formula	space group	system	theory	d_max from Nb to its first coordination shell [Å]	mean transverse strain ε_trans [%]
VNbO4	P21	+2% uniaxial strain along [100]	PBEsol	2.000	-0.731